| compound | symmetry | system | method | a [Å] | unit cell dimension b [Å] | c [Å] | density [g/cm^3] | average nearest-neighbour interatomic distance [Å] | shortest As nearest-neighbour distance [Å] |
|---|---|---|---|---|---|---|---|---|---|
| ordered Ga0.75Al0.25As | Pmm2, orthorhombic | [100] axis strained uniaxially by +3% | DFT-PBEsol | 4.130 | 8.021 | 5.576 | 4.816 | 2.454 | 2.452 |